DFT results

formula & space group & case & theory & remark & result \\
\hline
HfO2 & Pca21 & H(i)-H(i) pair, charge +1, spin 1/2, about C1 symmetry, nucleus: O with 4 Hf at 2.11 to 2.29 Å, 2.66 Å from the atom with the most spin & PBEsol on HSE06 geometries & this charge is never the stable one; the electron may be partly the host's own & Fermi contact hyperfine coupling a_iso of ¹⁷O -13.0 MHz; ¹⁷O axial hyperfine parameter b with A∥ = a + 2b -7.93 MHz; ¹⁷O NQCC 0.91 MHz; Voronoi spin population of the atom 0.070 electrons \\
α-quartz SiO2 & - & F(i)-P(Si) pair, charge +1, spin 1/2, about C1 symmetry, nucleus: O with 2 Si at 1.63 to 1.65 Å, 2.18 Å from the atom with the most spin & r²SCAN on HSE06 geometries & HSE06, which gave the structure, may spread the hole too far; in a test radical the isotropic part was over 25% off the all-electron value & Fermi contact hyperfine coupling a_iso of ¹⁷O -70.3 MHz; ¹⁷O axial hyperfine parameter b with A∥ = a + 2b -35.7 MHz \\